{"formula": "tetragonal HfO2:Ce (P42/nmc, Ce at 12.5% of cations)", "case": "epitaxially strained to the (001) plane of the polar phase at +2% biaxial strain, in its own lowest-energy orientation, single Hf28Ce4O64 SQS", "xc": "PBEsol", "remark": "not checked against measurements; the tetragonal cell is distorted, and is tetragonal only on average", "ε∞ (mean)": 5.22}
{"formula": "t-phase ZrO2 (P42/nmc) with 12.5 cation % Si filled layer by layer into adjacent cation planes stacked along [100] of the polar phase", "case": "σ = 0, Zr28Si4O64 supercell", "xc": "r²SCAN", "remark": "not checked against measurements; the tetragonal cell is distorted, and is tetragonal only on average", "ε∞ (mean)": 4.82}
{"formula": "tetragonal Hf0.5Zr0.5O2:Ti (P42/nmc, Ti at 6.25% of cations)", "case": "epitaxially strained to the (001) plane of the polar phase at +1% biaxial strain, in its own lowest-energy orientation, single Hf15Zr15Ti2O64 SQS", "xc": "r²SCAN+rVV10", "remark": "not checked against measurements; the tetragonal cell is distorted, and is tetragonal only on average", "ε∞ (mean)": 4.91}
{"formula": "Y,Ge-codoped t-ZrO2 (P42/nmc) with 12.5% Y and 6.25% Ge on the cation sublattice and 3.12% of O sites vacant for charge compensation", "case": "zero pressure, one Zr26Y4Ge2O62 SQS", "xc": "LDA", "remark": "not checked against measurements", "ε∞ (mean)": 5.31}
{"formula": "Y:HfO2, tetragonal P42/nmc, 6.25% cation-site substitution with 1.56% compensating and 1.56% additional uncompensated O-site vacancies", "case": "zero pressure, one Hf30Y2O62 SQS", "xc": "r²SCAN", "remark": "not checked against measurements; the tetragonal cell is distorted, and is tetragonal only on average", "ε∞ (mean)": 4.80}
{"formula": "P42/nmc-phase Hf0.5Zr0.5O2 with 3.12% O-site vacancies left uncompensated", "case": "zero pressure, one Hf16Zr16O62 SQS", "xc": "HSE06", "remark": "not checked against measurements", "ε∞ (mean)": 4.97}
{"formula": "(Sr, Mo) co-doped monoclinic ZrO2 (P21/c) with 6.25% Sr and 6.25% Mo on the cation sites", "case": "zero pressure, one Zr28Sr2Mo2O64 SQS", "xc": "HSE06", "remark": "not checked against measurements", "ε∞ (mean)": 4.53}
{"formula": "tetragonal polymorph of ZrO2 (P42/nmc) with 3.12% of its cation sites taken by In and 3.12% by Nb", "case": "zero pressure, one Zr30InNbO64 SQS", "xc": "r²SCAN+rVV10", "remark": "not checked against measurements", "ε∞ (mean)": 5.12}